Computed values

| compound | case | functional | remark | result |
|---|---|---|---|---|
| non-crystalline SiO₂ with free OH, rearranged, then with added HF at an areal density of 5.5 nm⁻² | recoil ejection of SiF2 from the surface, simulated at 0 K in a 1.45 nm² cell, one trajectory: SiF₂ (2 Si-O bonds to the surface, Si 2.10 Å below the highest atom) kicked as a whole along the outward normal with 19.89 eV, the departing fragment being the kicked atoms plus any ligands held on them, less any that have broken away | r2SCAN molecular dynamics | a learned potential made the glass | kinetic energy of the departing fragment along the normal (at 72.84 fs) 2.52 eV; kinetic energy of the departing fragment along the normal (at 95.34 fs) 1.40 eV; kinetic energy of the departing fragment along the normal (at 119.34 fs) 1.10 eV; kinetic energy of the departing fragment along the normal (at 152.34 fs) 0.87 eV |
| (001) face of monoclinic HfO₂, reconstructed while bare and then modified by replacing O with 2 Cl at 2.8 per nm² | recoil ejection of HfCl from the surface, single-trajectory MD, 12.06 eV recoil of the whole HfCl group along the outward surface normal, 3 Hf-O and 1 Hf-Cl bonds to the surface, Hf 2.27 Å below the highest atom, 1.06 nm² cell, 0 K, departing fragment including ligands taken along by the kicked atoms and excluding any that broke off | r2SCAN molecular dynamics | may be off, as the trajectory didn't conserve energy well | kinetic energy of the departing fragment along the normal (at 238 fs) 0.86 eV |
| OH-bearing amorphous InGaZnO₄, rearranged | recoil ejection of Zn from the surface, kick along the outward normal to the Zn atom, which has 4 Zn-O bonds to the surface and lies 1.66 Å below the highest atom, 1.16 nm² cell at 0 K, one trajectory after a recoil of 14.99 eV, the departing fragment being the kicked atoms with any ligands that hung on them, less any that have broken away | r2SCAN molecular dynamics | a learned potential made the glass | kinetic energy of the departing fragment along the normal (at 8.13 fs) 14.09 eV; kinetic energy of the departing fragment along the normal (at 16.71 fs) 12.44 eV; kinetic energy of the departing fragment along the normal (at 24.19 fs) 10.94 eV; kinetic energy of the departing fragment along the normal (at 33.19 fs) 9.06 eV; kinetic energy of the departing fragment along the normal (at 43.69 fs) 6.89 eV; kinetic energy of the departing fragment along the normal (at 55.69 fs) 4.86 eV |
| α-Al₂O₃(0001), clean to start with, with oxygen replaced by 2 fluorine atoms at 7.3 per nm² | recoil ejection of AlF from the surface, single trajectory, E_recoil = 8.921 eV, AlF with its bridging ligands kicked collectively along the outward normal, 2 Al–O + 3 Al–F + 1 F–Al bonds to the surface, Al depth 1.30 Å below the top atom, cell area 1.37 nm², 0 K, leaving fragment = kicked atoms + ligands still attached − any lost | r2SCAN molecular dynamics | may be off, as the trajectory didn't conserve energy well | kinetic energy of the departing fragment along the normal (at 119.73 fs) 0.43 eV; kinetic energy of the departing fragment along the normal (at 210.29 fs) 0.02 eV |